Calculated properties

At the r2SCAN with HSE06 band edges level, a sodium substitutional on magnesium (Na(Mg)) in orthorhombic MgZnO2 (Pmc21, #26) (ordered alloy) (remark: a further charge may be stable; this method missed its lab check) shows a highest stable charge of 0.00 e and a lowest stable charge of -1 e.